Q: What does r2SCAN+rVV10 give for Al(111) bonded to Ta$_{2}$O$_{5}$(100) (B-type pentoxide type) (remark: this method failed its lab check)?
A: The interfacial cleavage energy is 0.85 J/m², the work of adhesion (capped at twice the metal surface energy) is 0.85 J/m² and the contact angle (CA) is 100 degrees.

Task: estimate the r2SCAN+rVV10 with HSE06 band edges result for TaBO$_{4}$(110) [I4$_{1}$/amd]/BeO(10$\bar{1}$0) [P6$_{3}$mc].
Answer: band offset VBM(TaBO$_{4}$) − VBM(BeO) -2.15 eV and band offset CBM(TaBO$_{4}$) − CBM(BeO) -6.45 eV